Computed values

At the HSE06 hybrid DFT level, a vacant B site in cubic B1 N1 (F-43m) (charge -2, spin 1/2, about C3v symmetry, nucleus: B with 4 N at 1.47 to 1.60 Å, 3.06 Å from the atom with the most spin, mean of 6 alike) (remark: in a test radical the isotropic part was over 25% off the all-electron value) shows a principal ¹¹B hyperfine value (smallest in size) of -0.76 MHz, a principal ¹¹B hyperfine value (middle in size) of -2.59 MHz, a principal ¹¹B hyperfine value (largest in size) of -3.00 MHz and a core-polarization part of the isotropic ¹¹B hyperfine coupling of 0.21 MHz.
According to HSE06 hybrid DFT, Cr in an interstitial position next to B at a substitutional site in Si (charge 0, spin 5/2, about C3v symmetry, nucleus: B with 4 Si at 2.07 to 2.17 Å and 1 Cr at 2.25 Å, part of the defect, 2.25 Å from the atom with the most spin) (remark: in a test radical the isotropic part was over 25% off the all-electron value) has a principal ¹¹B hyperfine value (smallest in size) of -4.48 MHz, a principal ¹¹B hyperfine value (middle in size) of -7.27 MHz, a principal ¹¹B hyperfine value (largest in size) of -7.27 MHz and a core-polarization part of the isotropic ¹¹B hyperfine coupling of -0.68 MHz.
According to HSE06 hybrid DFT, B incorporated on the Si sublattice in β-Si3N4 (P63/m) (charge 0, spin 1/2, about Cs symmetry, nucleus: B with 4 N at 1.57 to 1.74 Å, part of the defect, 1.74 Å from the atom with the most spin) (remark: in a test radical the isotropic part was over 25% off the all-electron value) has a principal ¹¹B hyperfine value (smallest in size) of -10.0 MHz, a principal ¹¹B hyperfine value (middle in size) of -14.4 MHz, a principal ¹¹B hyperfine value (largest in size) of -15.4 MHz and a core-polarization part of the isotropic ¹¹B hyperfine coupling of 1.54 MHz.
According to HSE06 hybrid DFT, B on Ga's site next to interstitial N in wurtzite GaN (P63mc) (charge 0, spin 1/2, about Cs symmetry, nucleus: B with 4 N at 1.50 to 1.65 Å, part of the defect, 1.5 Å from the atom with the most spin) (remark: in a test radical the isotropic part was over 25% off the all-electron value) has a principal ¹¹B hyperfine value (smallest in size) of -13.6 MHz, a principal ¹¹B hyperfine value (middle in size) of -20.8 MHz, a principal ¹¹B hyperfine value (largest in size) of -22.4 MHz and a core-polarization part of the isotropic ¹¹B hyperfine coupling of 2.18 MHz.